Calculated properties

We ran B2GP-PLYP-D3(BJ)//ωB97X-D3(BJ) on the gas-phase dissociative ionization e⁻ + BCl2(OEt) → BCl2 + OEt⁺ (rearranged) + 2 e⁻ (remark: not checked against measurements) and found that its thermochemical reaction threshold ΔE(0 K) is 12.09 eV.
We ran r2SCAN on 4H-SiC (space group P6₃mc) in which As replaces 6.25% of the Si atoms (3.0×10²¹ cm⁻³) (neutral impurity under periodic boundary conditions, cubic-like (k) site surrounded by 4 C, site-symmetry group 3m, cell held at the undoped r2SCAN lattice, without spin-orbit coupling) (remark: not checked against measurements; another form is close in energy, and other methods may prefer it) and found that its root-mean-square matrix element for electron scattering by dopants, multiplied by the cell volume, at wavevector transfer 1.18 Å⁻¹ and 0.00 eV from the band edge is 18 eV Å³.